Simulation summary

Co substituting for Ni at the Σ7 (321)[-111] symmetric tilt grain boundary in CsCl-type NiAl, substituting for Ni 0.5 Å from the boundary plane, one solute atom per 0.92 nm² / r2SCAN (remark: not checked against measurements) / ΔE_seg from a substitutional site in bulk NiAl (negative = attractive): 0.08 eV
Ru substituting for Ni at the coincidence interface of NiAl(110) with two sheets of graphene, 1 solute per 1.04 nm², 9:20 surface-cell coincidence, twist 30°, graphene strain 0.8% and -1.2% / rev-vdW-DF2 (remark: not checked against measurements; an idealized interface, with no sites tried inside the graphene) / E_seg at the most stable segregation site, relative to a substitutional site in bulk NiAl (negative if bound): 0.10 eV